Calculations on NbTe5 [Cmcm, no. 63] with HSE06 yield a computed band gap of 0.00 eV.

Calculations on C14H10CuN2O11Sr [P-1, no. 2] with r²SCAN+rVV10 yield a computed band gap of 1.87 eV.